Simulation summary

formula & space group & system & theory & net spin moment of the cell [μB] & largest spin moment on one atom [μB] \\
\hline
BiCu$_{2}$AgF$_{8}$ & I422, #97 & point defect Fe$_{\mathrm{Cu}}$, 1 in 4 & r²SCAN+rVV10 & 7 & 3.686 \\